r2SCAN+SOC run on Cr3Si-type Nb3Al finished: volume per atom = 17.4 Å³ per atom
AM05 run on Cu2CoGaSe4 (Fmm2), spins parallel finished: volume per atom = 21.4 Å³ per atom
MACE-MPA-0 (machine-learned potential) run on Na2BrI (P4/mmm), P2/m chemical order, 67% hetero-pairs finished: volume per atom = 31.4 Å³ per atom
DFT-LDA run on AuNi2InSb (P3m1) finished: volume per atom = 16.2 Å³ per atom